Cu2ZnMn(AsO4)2 (space group C2/m), start: HSE06 by spin-polarised G0W0@HSE06 -> margin from the conduction edge up to the lowest empty d level by G0W0 from HSE06 3.67 eV